| Compound | Symmetry | Case | Functional | Bader charge of the Pb atom in charge state +1 [e] | Bader charge of the Pb atom in charge state 0 [e] |
|---|---|---|---|---|---|
| zinc-blende BP | #216 | Pb on the B site (PbB) | r2SCAN | 0.60 | 0.55 |